DFT results

crystal; symmetry; case; theory; result; experimental value
ScMgKN2; P-4m2; In on the Mg site, 1 out of 8; DFT (PBEsol); "calculated largest gap near E_F 1.306 eV; calculated gap between the highest occupied and lowest unoccupied levels 0.000 eV"; -
zinc(II) oxide; -; Mn on the Zn site, 1 out of 18; RPBE; "calculated largest gap near E_F 0.613 eV; calculated gap between the highest occupied and lowest unoccupied levels 0.000 eV"; undoped ZnO (wurtzite, P63mc): band gap = 3.2 eV
GeSi3O8; Immm; Ga on the Si site (site 1 of 2), 1 out of 9; DFT (PBEsol); "calculated largest gap near E_F 3.652 eV; calculated gap between the highest occupied and lowest unoccupied levels 0.000 eV"; -
Mo3WS6Se2; Cm; -; HSE06@PBE; "calculated largest gap near E_F 1.354 eV; calculated gap between the highest occupied and lowest unoccupied levels 1.354 eV"; -
AlCo2O4; Imma; -; HSEsol; "calculated largest gap near E_F 3.019 eV; calculated gap between the highest occupied and lowest unoccupied levels 3.019 eV; largest on-site spin moment 2.664 μB"; -
Zn2CdMgO4; Amm2; Sn on the Cd site, 1 out of 4; HSE06@PBE; "calculated largest gap near E_F 2.072 eV; calculated gap between the highest occupied and lowest unoccupied levels 2.072 eV"; -
Mg4GeSiO8; P3m1; -; HSE06@PBE; "calculated largest gap near E_F 5.596 eV; calculated gap between the highest occupied and lowest unoccupied levels 5.596 eV"; -
Zn3SSeTe; P3m1; neutral Se-site vacancy, 24-atom supercell; PBE+D3; "calculated largest gap near E_F 0.471 eV; calculated gap between the highest occupied and lowest unoccupied levels 0.471 eV"; -